Computed values

CSi3(11-20) surface (space group R3m, #160), 10.0-Å-thick slab; Tersoff (force field); surface energy: 1.29 J/m²
CoNi2Si6(1 0 0) surface (space group Immm, #71), 5.7-Å-thick slab; PW91 (remark: doubtful: it includes the strain energy of another functional's geometry); surface energy: 1.50 J/m²
cubic indium phosphide(1 1 0) surface (space group F-43m, #216), 8.4-Å-thick slab; DFT-PBE; surface energy: 0.58 J/m² [experimental value: surface energy = 0.86 J/m² ((110) face, fracture surface energy)]
TiRhCoAl(1 1 0) surface (space group P4mm, #99), 6.4-Å-thick slab; MACE-MPA-0 (machine-learned potential); surface energy: 1.83 J/m²
rutile VO2 (space group P42/mnm), (100) surface, 11.3 Å film; RPBE (remark: doubtful: it includes the strain energy of another functional's geometry); surface energy: 0.27 J/m²
Mo (space group Im-3m), (311) surface, 6.6 Å film; DFT-PBEsol; surface energy: 3.52 J/m² [experimental value: Mo (Im-3m): mean surface energy = 1.96 J/m² (solid-vapor, at the melting point)]
monoclinic KO3Cl(0 1 0) surface, 11.2-Å-thick slab; PET-MAD-S 1.6 (machine-learned potential); surface energy: 0.23 J/m²
HfRe2(10-10) surface (space group P63/mmc, #194), 4.5-Å-thick slab; DFT-PBEsol; surface energy: 3.30 J/m²
zinc-blende aluminum antimonide(1 1 0) surface, 10.9-Å-thick slab; PBE+D3 (remark: doubtful: it includes the strain energy of another functional's geometry); surface energy: 0.75 J/m²
ScNb(11-20) surface (space group P-6m2, #187), 7.7-Å-thick slab; MACE-MPA-0 (machine-learned potential); surface energy: 1.33 J/m²
NiAl (nickel monoaluminide) (space group R-3m, #166), (11-20) slab, 6.8-Å-thick slab; DFT (LDA); surface energy: 2.11 J/m²
monoclinic lanthanum borate(0 1 0) surface, 5.1-Å-thick slab; CHGNet 0.3.0 (machine-learned potential); surface energy: 0.72 J/m²